First-principles data

* Ge2Si (I4/mmm): r2SCAN meta-GGA average DOS within approximately ±0.2 eV of the Fermi level 0.391 states/eV per atom, ⟨vF⟩ 11.67 10⁵ m/s, relative energy vs. the C2/m polymorph 615.2 meV per atom
* tetragonal AgCoZn2 (P4/mmm, #123), biaxially strained by -0.5% in the (001) plane: DFT (PBE) (remark: doubtful) average DOS within approximately ±0.2 eV of the Fermi level 0.544 states/eV per atom
* NaTiO3 (P4mm): DFT (PBEsol) average DOS within approximately ±0.2 eV of the Fermi level 0.580 states/eV per atom
* HgCuSTe (P3m1): DFT (PBEsol) average DOS within approximately ±0.2 eV of the Fermi level 0.430 states/eV per atom, ⟨vF⟩ 4.722 10⁵ m/s
* monoclinic As3W2 (C2/m, #12), uniaxial strain ∥ [100]: +0.8%: DFT (PBE) average DOS within approximately ±0.2 eV of the Fermi level 0.385 states/eV per atom, energy difference ΔE with respect to the unstrained lattice 0.416 meV per atom, uniaxial stress (tension positive) 0.938 GPa
* hcp Zn (P63/mmc): r2SCAN meta-GGA average DOS within approximately ±0.2 eV of the Fermi level 0.239 states/eV per atom, ⟨vF⟩ 11.17 10⁵ m/s
* hexagonal NbP (niobium monophosphide) (P6_3/mmc, #194): DFT (PBE) average DOS within approximately ±0.2 eV of the Fermi level 0.416 states/eV per atom, ⟨vF⟩ 3.620 10⁵ m/s
* orthorhombic Si4TaZr (F222, #22): DFT (PBEsol) average DOS within approximately ±0.2 eV of the Fermi level 0.219 states/eV per atom
* TiNbPt4Al2 (P4/mmm): DFT (PBEsol) average DOS within approximately ±0.2 eV of the Fermi level 0.858 states/eV per atom
* rhombohedral Al2C3Zr5 (R-3m, #166), biaxially strained by +1.6% in the (11-20) plane: DFT (PBE) average DOS within approximately ±0.2 eV of the Fermi level 0.308 states/eV per atom
* hexagonal Mo2P4TaW (P-6m2, #187): WC average DOS within approximately ±0.2 eV of the Fermi level 0.815 states/eV per atom
* CoNi2Cu2 (R3m), +0.5% biaxial strain in the (0001) plane: DFT (PBE) average DOS within approximately ±0.2 eV of the Fermi level 0.987 states/eV per atom, electron spin polarization in an energy window around EF -62.01 %, maximum local spin moment 1.661 μB, energy difference ΔE with respect to the unstrained lattice 0.652 meV per atom, mean biaxial stress (tension positive) 1.789 GPa